Calculations on Pb₂SrSb₂ (P-3m1) with r2SCAN yield a magnetization M of 0.00 Bohr magnetons per atom.
Calculations on InCl (Cmcm) with r²SCAN+rVV10 yield a magnetization M of 0.00 Bohr magnetons per atom.
Calculations on Y2AsS (R-3m) with r2SCAN yield a magnetization M of 0.00 Bohr magnetons per atom.
With r²SCAN+rVV10, we obtain for MgCa₅P₄ (Pmn2₁) a magnetization M of 0.00 Bohr magnetons per atom.
With r²SCAN+rVV10, we obtain for SrAs (P-6m2) a magnetization M of 0.00 Bohr magnetons per atom.
With r2SCAN, we obtain for orthorhombic lanthanum chromium oxide a magnetization M of 0.00 Bohr magnetons per atom.
With r²SCAN+rVV10, we obtain for WLuSe₂Br₃ (P-3) a magnetization M of 0.00 Bohr magnetons per atom.
With PBE0, we obtain for chalcopyrite silver aluminium telluride a magnetization M of 0.00 Bohr magnetons per atom.